Computed values

crystal	symmetry	system	functional	electron effective mass [m_0]
Pb3AsPO8	R3m	at 4 gigapascals	vdW-DF-C09	0.56
TaNO	C2/m	+1.6% (001) biaxial strain, out-of-plane dimension fixed	DFT (r2SCAN)	1.25
BaZrO3	I4/mcm	-0.5% axial strain in the [001] direction	DFT (r2SCAN)	0.52
ordered Ga0.75Al0.25N	Amm2	-1% axial strain in the [010] direction	DFT (r2SCAN)	0.21